Simulation summary

TiN(100) (clean surface), surface Ti atom (bonded to 5 N, and to N of the adsorbate; 0.2 Å above the adsorbate-free surface's top heavy atom) beside the adsorbed product of the step SiMe3(NHSiMe3) → SiMe3* + NHSiMe3*, at a coverage of 0.86/nm² / r2SCAN ΔSCF on r2SCAN+rVV10 geometries (remark: its lab check passed, but had no case like this; the program warned about the relaxation's electronic state; its calibration, in a metal, may not carry over; the product may have lower forms) / core-level Ti 2p3/2 binding energy (from the Fermi level, calibrated to one measured line) 455.32 eV